[DFT (r2SCAN)] Rb3PdH5 in P4/mbm, No. 127: in-plane (ab) hole effective mass = 1.2 m_e, hole effective mass along [001] = 1.2 m_e
[DFT (r2SCAN)] Remeika phase Gd3Co4Sn13: shear elastic modulus = 47.8 GPa, elastic modulus = 122 GPa, ν = 0.27, ρ = 8.68 g/cm^3, inverse volume compressibility = 89.2 GPa, A^U = 0.06
[r2SCAN+rVV10] Ba6As2I3Cl in C2/m: average Bader charge of Ba = 1.27 e, average Bader charge of As = -1.96 e, average Bader charge of I = -0.92 e, average Bader charge of Cl = -0.94 e
[DFT (r2SCAN)] Yb2SnGe2 in P4/mbm: imaginary dielectric function ε2 (interband only) at 0.5 eV = 65, imaginary dielectric function ε2 (interband only) at 0.75 eV = 61, imaginary dielectric function ε2 (interband only) at 1 eV = 29, imaginary dielectric function ε2 (interband only) at 1.25 eV = 30, imaginary dielectric function ε2 (interband only) at 1.5 eV = 32, imaginary dielectric function ε2 (interband only) at 2 eV = 24